Calculated properties

According to HSE06 hybrid DFT, the Be$_{\mathrm{Si}}$ defect in 4H-carborundum (space group P6$_{3}$mc) (Si(h) site, total magnetization 2 μ_B (q = 0) and 1 μ_B (q = -1)) (remark: the spin is unsure; such values missed their lab check) has a ħω_eff, charge state q = 0, along the 0/-1 configuration coordinate of 47 meV, an E(q = -1, R$_{eq}$ of q = 0) − E(q = -1, R$_{eq}$ of q = -1) of 0.47 eV, a Huang–Rhys factor S for relaxation in charge state -1 from the geometry of charge state 0 of 5.9 and a ħω_eff, charge state q = -1, along the 0/-1 configuration coordinate of 74 meV.
At the r²SCAN + SOC level, Y$_{2}$C$_{3}$ (diyttrium tricarbide) (space group I$\bar{4}$3d) (DFT-r2SCAN optimised crystal structure) shows a specific Sharvin conductance, (001) plane of 0.131 ×10¹⁵ S/m², a specific Sharvin conductance, (110) plane of 0.134 ×10¹⁵ S/m² and a specific Sharvin conductance, (111) plane of 0.138 ×10¹⁵ S/m².
According to r²SCAN+rVV10//rev-vdW-DF2, CpH adsorbed on Al-terminated θ-CuAl2(001) (remark: the same calculation in rev-vdW-DF2 missed its lab check on binding energies) has a ΔG of adsorption at 200 °C and a pressure of 10 Pa, harmonic adsorbate model of -0.36 eV, a ΔG of adsorption at 300 °C and a pressure of 10 Pa, harmonic adsorbate model of -0.09 eV and a ΔG of adsorption at 400 °C and a pressure of 10 Pa, harmonic adsorbate model of 0.19 eV.
According to r²SCAN + T-matrix and Boltzmann transport, the Nb$_{\mathrm{Zn}}$ defect in ZnInGaO$_{4}$ (IGZO) (space group R3m) (ordered approximant, 1e20 defects/cc, each with charge +3, excl. free-carrier scattering, directional avg.) (remark: this method missed its lab check on dopants that give free carriers; the defect's scattering is probably a little low; the real, disordered material conducts heat much less well) has a k$_{L}$ (T = 300 K, boundary scattering length 20 nm) of 4.65 W/(m·K), a k$_{L}$ (T = 300 K, boundary scattering length 100 nm) of 7.38 W/(m·K) and a k$_{L}$ (T = 300 K, boundary scattering length 1000 nm) of 11.8 W/(m·K).
At the r²SCAN with HSE06 band edges level, the Au$_{\mathrm{Zr}}$ defect in PbZrO$_{3}$ (lead(II) zirconate) (space group Pbam) (each chemical potential set to the energy per atom of the pure element) (remark: not checked against measurements) shows a ΔH$_{f}$ (E$_{F}$ = E$_{VBM}$ + E$_{g}$/2) of 10.13 eV and a thermodynamically stable charge state at E$_{F}$ = E$_{VBM}$ + E$_{g}$/2 of -3 e.
At the r²SCAN-D4//ωB97X-D3(BJ) level, gaseous Ti(SiCl3)Cl3 (name: trichloro(trichlorosilyl)titanium) (remark: not checked against measurements) shows a first vertical ionization energy of 9.45 eV, an adiabatic ionisation energy to the rearranged cation of 7.79 eV, an electron affinity at the fixed neutral geometry of 2.30 eV, an adiabatic electron affinity EA_ad of 2.98 eV and a vertical photodetachment energy of the anion of 3.27 eV.
According to r²SCAN+rVV10//rev-vdW-DF2, the dissociation of adsorbed CH$_{2}$NH$_{2}$ into adsorbed CHNH$_{2}$ and H on the Hf/N-terminated HfN(100) surface (remark: not checked against measurements; the program warned about an electronic state) has a surface reaction energy ΔE, each adsorbate in its own cell of 0.92 eV.
According to PBEsol ΔSCF on r²SCAN+rVV10 geometries, a C atom (in C9H24HfN3; bonded to 3 H and C; one of 3 alike) of the adsorbed product of the step N-H* + Hf(NEtMe)4 → N-Hf(NEtMe)3* + HNEtMe on NH$_{2}$-terminated α-cristobalite SiO$_{2}$(101) (4.9 NH$_{2}$/nm²) (coverage 0.61 × 10¹⁴ cm⁻²) (remark: its lab check passed, but had no case like this; one of several forms of this termination; the surface is metastable, as it has a lower form; the product may have lower forms) has an E$_{B}$(C 1s) (adsorbate-free surface E$_{vac}$ = 0, calibrated to one experimental line) of 288.97 eV.
According to HSE06 on r²SCAN geometries, a Zn atom (bonded to 4 O; 2.94 Å from the defect) at interstitial H (charge -1; as H on metal; nearest metals Zn at 1.6 Å, Zn at 1.9 Å, Zn at 2.4 Å, Zn at 2.4 Å and Zn at 2.9 Å) in non-crystalline In-Zn oxide of metal composition In:Zn = 1:5 (remark: such values missed their lab check; a learned potential made the glass; usually not the lowest form at this charge; the sign means little, as η is near 1) has a ⁶⁷Zn NMR quadrupolar coupling parameter C_Q of -36.1 MHz.
According to r²SCAN+rVV10 on r²SCAN geometries, cleavage fracture on a (111) plane decorated with La_Cu substitutional defects in Cu (copper) (space group Fm$\bar{3}$m) (La areal density 4.52 nm⁻², i.e. 1 per 4 in-plane primitive cells, uncharged cell, interlayer spacing 2.06 Å at the cut) (remark: not checked against measurements; the guests by themselves already part the crystal) has a relaxed W$_{sep}$ (total for the two surfaces) of 1.859 J m-2.
At the HSE06 on r²SCAN+rVV10 geometries level, a stack of α-In2Se3 (fourfold side down), α-In2Se3 (fourfold side up) and α-In2Se3 (fourfold side down) (bottom to top) in AbBcA BaCcB CaAbC stacking (anion positions in capital letters, lowest atomic plane first) (remark: not checked against measurements) shows a vacuum-aligned VBM (top-side vacuum, at fractional distance 0.30 from Γ to M) of -6.896 eV, a layer-resolved VBM weight (layer 1, numbered bottom to top) of 54 %, a layer-resolved VBM weight (layer 2, numbered bottom to top) of 46 %, a layer-resolved VBM weight (layer 3, numbered bottom to top) of 0.00 %, a vacuum-aligned CBM at the Gamma point (top-side vacuum reference) of -5.700 eV and a projected weight of the lowest-energy conduction band state on layer 1 from the bottom of 12 %.
According to ωB97M-V/SMD//B3LYP-D4, the transition state in the aqueous cleavage of the Zr-O bond of Zr(OH)3-OSi(OH)3 (a cluster model of a silicate of Zr) by OH⁻ (3 further explicit waters, etchant at 1 mol/L, hydrolysis; at this point: Zr-O breaks) has a Zr–O(leaving group) Wiberg bond index of 0.04, an IAO charge on the central Zr atom of 1.76 e and a charge of the departing O atom in the intrinsic atomic orbital basis of -0.92 e.
At the DD-RSH-CAM level, the Sc$_{\mathrm{Zr}}$ defect in ZrO$_{2}$ (zirconium(IV) oxide) (space group P4$_{2}$/nmc) (remark: less sure for a partly filled d or f shell; this method missed its lab check) shows a (+1/-1) transition level above the valence band of 2.16 eV and a (+1/-1) transition level below the conduction band of 4.50 eV.
According to r2SCAN meta-GGA, Cl substituting for Co at the coincidence interface of B20 CoSi(001) with Ta-terminated WC-type TaN(0001) (most stable site, one solute atom per 1.54 nm², matched at 8:21 surface cells, rotated by 0°, TaN strained by -0.5% and -1.5%) (remark: an idealized interface, with no sites tried inside the TaN; the host has moments that may be an artifact; the interface was relaxed in a higher electronic state) has a minimum Cl-Si distance from the solute of 2.27 Å, a minimum Cl-Ta distance from the solute of 2.33 Å, a minimum Cl-Co distance from the solute of 2.39 Å, a minimum Cl-N distance from the solute of 2.99 Å, a net Bader charge of the Cl solute of -0.99 e and a V$_{Vor}$(Cl solute) of 13.5 Å³.
At the harmonic transition-state theory on rev-vdW-DF2 level, MoO(OH)I$_{2}$* dissociation into MoOI$_{2}$* and OH* on Mo(111) (remark: this method missed its lab check on barriers; a bond is so stretched that an adsorbate may be little more than its pieces; the barrier may be far too high, as the path may not begin at the reactant's lowest pose; only an estimate, as no saddle converged) shows a log10 of the reverse rate coefficient in s⁻¹ per surface site at 300 °C, for unit coverages of the reacting species of 4.7.
According to HSE06 hybrid DFT, the C$_{\mathrm{N}}$ defect in h-boron nitride (space group P6$_{3}$/mmc) (at the measured lattice, charge 0, spin 1/2, about D3h symmetry, nucleus: N with 3 B at 1.45 Å, 3.61 Å from the atom with the most spin, mean of 6 alike) has an isotropic ¹⁴N hfcc of 0.46 MHz, a ¹⁴N dipolar HFCC A$_{dip}$ (A∥ = A$_{iso}$ + 2A_dip) of 0.35 MHz, a C$_{Q}$(¹⁴N) of -0.08 MHz, a net unpaired spin inside the atomic Voronoi polyhedron of 0.005 electrons and a site-projected net spin of p character (PAW sphere) of 0.003 electrons.
According to a collision-limit estimate on ωB97M-V//PBE0-D3(BJ), the gas-phase reaction [Y(OEt)3]2 → 2 Y(OEt)3 (remark: not checked against measurements) has a log10(k∞,max/s⁻¹) at 200 °C of -6.8, a log10(k∞,max/s⁻¹) at 300 °C of -1.5 and a log10(k∞,max/s⁻¹) at 400 °C of 2.2.
At the r2SCAN meta-GGA level, an H atom (neighbours Ga at 1.57 Å (which has 3 O), Zn at 2.10 Å (3 O); nearest O at 2.36 and 2.58 Å) at an O vacancy holding two H (charge 0; as two H on metals; the missing O was bonded to 1 In, 1 Ga and 2 Zn; nearest metals In at 1.9 Å, Zn at 2.4 Å, Zn at 2.4 Å, Ga at 2.7 Å and Zn at 3.4 Å) in a-InGaZnO (In:Ga:Zn = 1:1:2) (remark: such values missed their lab check, which had only other elements; a learned potential made the glass; includes a lasting rearrangement of the glass) shows a quadrupolar coupling C_Q(²H) of 0.067 MHz and a quadrupole asymmetry parameter η of 0.15.
At the PBEsol on r²SCAN geometries level, the Ru$_{\mathrm{Mo}}$ defect in Mo$_{2}$C (molybdenum hemicarbide) (space group Pbcn) (chemical-potential range limited by precipitation of the pure elements or by vacancies forming spontaneously, without other compounds as competing phases) (remark: not checked against measurements) shows a Ru impurity formation energy in the Mo-rich limit, referenced to bulk Ru of 0.89 eV and a Ru impurity formation energy in the C-rich limit, referenced to bulk Ru of 0.58 eV.
According to r²SCAN + Boltzmann transport, atomically smooth, adsorbate-free PdSi(010) with the MnP structure (primitive 2D unit cell of the surface) (remark: this method missed its lab check on pure metals) has a non-specularity 1 − p of electron scattering (0 if specular) of 0.465, a surface-scattering contribution to the resistivity–thickness product per surface, thick-film limit, averaged over current directions of 10.68 μΩ cm nm, a resistivity increase due to surface scattering times film thickness, per surface, for thick films carrying current along [100] of 8.10 μΩ cm nm, a resistivity increase due to surface scattering times film thickness, per surface, for thick films carrying current along [001] of 13.27 μΩ cm nm, a pre-relaxation diffuseness 1 - p of electron scattering (0 if perfectly specular) of 0.456 and a resistivity size-effect coefficient per surface, Δρ × t, thick-film limit, diffuse limit (p = 0) of 22.99 μΩ cm nm.
At the r2SCAN meta-GGA level, W solute atom at the [001] symmetric tilt Σ5 (210) grain boundary in face-centred cubic Ir (on the Ir site under the strongest compression, 1 solute/0.83 nm²) (remark: this method missed its lab check) shows an energy of the segregated solute minus that of the solute on a substitutional site in bulk Ir of 0.15 eV.
According to ωB97M-V//ωB97X-D3(BJ), gaseous MnH2 (name: manganese dihydride) (remark: not checked against measurements) has a first vertical ionization energy of 9.83 eV, an electron affinity at the fixed neutral geometry of 0.53 eV, an adiabatic electron affinity EA_ad of 0.54 eV and a vertical photodetachment energy of the anion of 0.53 eV.
At the optB88-vdW//rev-vdW-DF2 level, CoO(iPr-amd) adsorbed on Co(0001) (iPr-amd: N,N'-diisopropylacetamidinate) (remark: the same calculation in rev-vdW-DF2 missed its lab check) shows an energy of formation from Co(s), CH$_{4}$(g), NH$_{3}$(g), H$_{2}$O(g) and H$_{2}$(g) of 5.39 eV.
According to DFT-LDA, w-AlN:Gd with Gd at 8.33% of cation sites (0 GPa, one Al$_{44}$Gd$_{4}$N$_{48}$ quasirandom supercell, spatially uniform +P to −P switching through P6_3/mmc) (remark: not checked against measurements) has a switching barrier E$_{b}$ of 193.1 meV per formula unit and an energy of the switched state relative to the initial state, with the dopant sites unchanged of 0.6 meV per formula unit.
At the DFT (PBEsol) level, the band of the antisymmetric Si-N stretch of NH bonded to two Si (one mode per cell) at the reacting site after the step N-H* + SiMe2(NMe2)2 → N-SiMe(NMe2)2* + CH4 on β-phase Si$_{3}$N$_{4}$ (0001) surface with areal densities of 6.0 NH$_{2}$/nm² and 6.0 NH/nm² (simulation cell of 1.5 nm²) (remark: the product may have lower forms) shows an average interatomic distance in the bonds that stretch of 1.737 Å.
According to PBEsol on r²SCAN geometries, the I1 stacking fault on (0001) in AlN (space group P63mc) (under 2% compressive biaxial strain in the plane) (remark: not checked against measurements) has a planar fault energy of 68.9 mJ/m².
At the ωB97X-D3(BJ) level, gaseous Ru(CO)3(PMe3) (name: tricarbonyl(trimethylphosphine)ruthenium) shows a zero point energy (ZPE) of 3.831 eV.
At the r²SCAN ΔSCF on r²SCAN+rVV10 geometries level, a Cl atom (in Cl2Hf; bonded to Hf, and to Hf of the surface) of the adsorbed product of the step O-H* + O-HfCl3* → (O)2HfCl2* + HCl (earlier: HfCl4 binds at O-H and loses Cl as HCl) on hydroxylated monoclinic HfO$_{2}$($\bar{1}$11) surface (2.3 terminal OH/nm², 2.3 bridging OH/nm²) (coverage 0.76 × 10¹⁴ cm⁻²) (remark: not checked against measurements; the product may have lower forms) shows a Cl 2p3/2 core-level shift (CLS) from the line of Cl bound to Hf in gas-phase HfCl$_{4}$ of -1.50 eV, an initial-state component of the Cl 2p3/2 binding energy shift with respect to Cl bound to Hf in gaseous HfCl$_{4}$ of -0.41 eV and a final-state relaxation contribution to the Cl 2p3/2 chemical shift from chlorine bonded to hafnium in the free HfCl$_{4}$ molecule of -1.09 eV.
According to rev-vdW-DF2, the band of the wag of SiH2 bonded to C and Si (mixed with the rock of CH3 bonded to Si; Si-C stretch of CH3 bonded to Si; one mode per cell) at the reacting site after the step SiH3CH3(g) → SiH2CH3* + H* (at an adatom and the nearest rest atom (bare Si and bare Si)) on clean Si(111)-2×2 with adatoms (simulation cell of 1.5 nm²) (remark: the product may have lower forms) has a vibrational frequency in the harmonic approximation of 653 cm^-1.
According to LC-ωPBE-D3(BJ)/SMD//B3LYP-D4, ethylenediamine-assisted hydrolysis of the Si–N bond in the silicon nitride cluster model Si(NH$_{2}$)$_{2}$F-NHSiH$_{3}$ in aqueous solution (microsolvated by 3 extra waters, 1 mol/L etchant, associative route) (remark: this method missed its lab check) has a free energy of the pre-reaction complex with respect to the isolated reactants at 25 °C of 22.0 kJ mol⁻¹, a ΔG$_{TS1}$ relative to the sum of the isolated reactants (Si–O bond making, T = 25 °C) of 48.7 kJ mol⁻¹, a ΔG of the first intermediate (adduct) vs. separated reactants at 25 °C of 29.0 kJ mol⁻¹, a relative Gibbs energy of TS2 (hydrogen transfer, 25 °C, separated reactants as zero) of 33.1 kJ mol⁻¹, a G$_{rel}$ of intermediate 2 (adduct, 25 °C, reference: reactants at infinite separation) of 11.2 kJ mol⁻¹ and a TS3 free energy referenced to the free reactants (H transfer, 25 °C) of 25.7 kJ mol⁻¹.
According to ωB97M-V//r²SCAN+rVV10, atomic O adsorbed on bare bixbyite In2O3(111) (coverage of 0.56 × 10¹⁴ cm⁻²) (remark: not checked against measurements; a bond of the surface opens) has an adsorption energy (negative if bound) of -2.16 eV and an E$_{ads}$ (vs. ½ O$_{2}$) of 0.52 eV.
According to transition-state theory on r²SCAN+rVV10, the reaction [C5H7O2]* + Hf(NMe2)4 → NMe2* + [C5H7O2]Hf(NMe2)3* (Hf(NMe2)4 = tetrakis(dimethylamido)hafnium) at a full inhibitor layer of acetylacetone (enol) (bound by Hacac → C5H7O2* + ½ H2; 3.4 per nm²) on clean TiN(100) surface (1.78 nm² supercell, gas pressure 10 Pa) (remark: not checked against measurements; from a constrained structure, not a true saddle; with estimated vibrations) has a log10 of the probability of reaction per gas-surface collision at 250 °C of -39.5.